First-principles data

monoclinic CsI₄ (cesium iodide) [P2₁/c], (001) slab, terminated by CsI over I | r2SCAN+rVV10 | out-of-plane displacement of outer iodine atoms (positive away from the slab centre): 0.10 Å | out-of-plane displacement of outer cesium atoms (positive away from the slab centre): -0.22 Å
MgCdTe2 [Pmn21], interstitial Cd, in the growth that favours it most | r2SCAN+rVV10 with HSE06 band edges (remark: further charges may be stable) | formation energy (charge +2, Fermi level at VBM): -0.57 eV | formation energy (charge +1, Fermi level at VBM): 0.34 eV | formation energy (charge 0, Fermi level at VBM): 1.68 eV